## Ga_Hf near the a-HfO2/a-InGaZn4O7 interface, at a depth of 0.7 Å in amorphous HfO2 from interface 1, 5-fold coordinated by O
r2SCAN results
remark: one site in one model; the glass itself may hold the carrier; the same calculation in HSE06 missed its lab check
trap energy ET − EV for the +1/-1 transition, with respect to the a-InGaZn4O7 valence band: 0.32 eV

## interstitial H near the a-Al2O3/a-InGaZn4O7 interface, on the a-InGaZn4O7 side, 2.2 Å from interface 1, bonds: 1 O at charge +1, 2 Ga at charge -1
HSE06 results
remark: one site in one model; one charge is only metastable; this method missed its lab check
trap energy ET − EV for the +1/0 transition, with respect to the a-InGaZn4O7 valence band: 5.55 eV
(+1/0) charge transition level below the CBM of amorphous InGaZn4O7: -3.08 eV
trap energy ET − EV for the +1/0 transition, with respect to the a-Al2O3 valence band: 5.34 eV
(+1/0) charge transition level below the CBM of amorphous Al2O3: 0.10 eV
trap energy ET − EV for the +1/-1 transition, with respect to the a-InGaZn4O7 valence band: 3.57 eV
(+1/-1) charge transition level below the CBM of amorphous InGaZn4O7: -1.10 eV